Compound & System & Method & Remark & Thermochemical threshold at 0 K [eV] \\
\hline
gas-phase electron-impact dissociative ionization e + CH$_2$CN → CHCN⁺ + H + 2e & parent molecule: cyanomethyl radical & PBE0-D3(BJ)//ωB97X-D3(BJ) & not checked against measurements & 15.04 \\
gas-phase DEA reaction PdO(OH) + e⁻ → Pd(OH)⁻ + O & - & ωB97M-V//ωB97X-D3(BJ) & not checked against measurements & 1.31 \\
electron-attachment-induced cleavage of vapor-phase SiFBr$_3$ into neutral SiBr$_3$ and the atomic fluorine anion & - & ωB97M-V//ωB97X-D3(BJ) & not checked against measurements & 3.09 \\
gas-phase electron-impact dissociative ionization e + ReOCl$_3$ → ReOCl$_2$⁺ + Cl + 2e & - & CCSD(T)//ωB97X-D3(BJ) & not checked against measurements; some of this molecule's thresholds have a large triples correction; a ground state's spin is unsure & 12.07 \\
dissociative (e,2e) reaction of gas-phase InH$_2$(OH$_2$) leading to neutral InH(OH$_2$) and the H⁺ ion & - & r2SCAN-D4//ωB97X-D3(BJ) & not checked against measurements & 15.24 \\
gas-phase dissociative ionization e⁻ + HfCl4(thf) → HfCl4⁺ + THF + 2 e⁻ & thf: tetrahydrofuran & ωB97M-V//ωB97X-D3(BJ) & not checked against measurements & 12.42 \\
gas-phase ion-pair dissociation e⁻ + MgClI → MgCl⁺ + I⁻ + e⁻ & - & CCSD(T)//ωB97X-D3(BJ) & not checked against measurements & 8.13 \\
the gas-phase ion-pair formation e⁻ + GaH2F → GaHF⁺ + H⁻ + e⁻ & - & PBE0-D3(BJ)//ωB97X-D3(BJ) & not checked against measurements & 10.58 \\
gas-phase dissociative electron attachment e⁻ + SeCl(OiPr) → Se(OiPr)⁻ + Cl & - & PBE0-D3(BJ)//ωB97X-D3(BJ) & not checked against measurements & 0.93 \\
gas-phase dissociative electron attachment e⁻ + BCl2(SMe) → BCl(SMe)⁻ + Cl & - & r2SCAN-D4//ωB97X-D3(BJ) & not checked against measurements & 4.07 \\
gas-phase dissociative electron attachment e⁻ + RuCpMe(CO) → RuCp(CO)⁻ + CH3 & - & PBE0-D3(BJ)//ωB97X-D3(BJ) & not checked against measurements & 1.24 \\
gas-phase DEA reaction SeBr$_2$ + e⁻ → SeBr⁻ + Br & - & CCSD(T)//ωB97X-D3(BJ) & not checked against measurements & -0.52 \\
the gas-phase dissociative ionization e⁻ + GeCl2(NMe2)2 → GeCl(NMe2)2⁺ + Cl + 2 e⁻ & - & r2SCAN-D4//ωB97X-D3(BJ) & not checked against measurements & 10.48 \\
electron-induced cleavage of a free BCl(PH$_3$) molecule into neutral BCl, the PH$_3$⁺ fragment ion and 2 outgoing electrons & - & ωB97M-V//ωB97X-D3(BJ) & not checked against measurements; a ground state's spin is unsure; the neutral has a lower form & 9.86 \\
gas-phase dissociative electron attachment e⁻ + SnH2(NMe2) → SnH2⁻ + NMe2 & - & r2SCAN-D4//ωB97X-D3(BJ) & not checked against measurements & 0.28 \\
gas-phase dissociative electron attachment e⁻ + ReO3Me → ReO3 + CH3⁻ & - & CCSD(T)//ωB97X-D3(BJ) & not checked against measurements & 3.37 \\